Zr6Ag3AlIn2 (Cmmm) | PBEsol | heat of formation -0.26 eV atom⁻¹
AgCu₅ (P4/mmm, no. 123) | LDA | heat of formation 0.05 eV atom⁻¹
BaSrLa₂Zn₄Si₄ (C2/m, no. 12) | r2SCAN+SOC | heat of formation -0.61 eV atom⁻¹
KNaSe₆At₂ (R3, no. 146) | r2SCAN | heat of formation -0.35 eV atom⁻¹
NbMo3C2N2 (P-3m1) | MACE-MPA-0 (machine-learned potential) | heat of formation -0.20 eV atom⁻¹
Al₂Co (P4/mmm, no. 123) | PET-OMat-S (machine-learned potential) | heat of formation -0.44 eV atom⁻¹
BaSrPdO2Se (I4/mmm) | r2SCAN | heat of formation -1.94 eV atom⁻¹
SnSi₁₃ (R3m, no. 160) | r2SCAN+rVV10 | heat of formation 0.05 eV atom⁻¹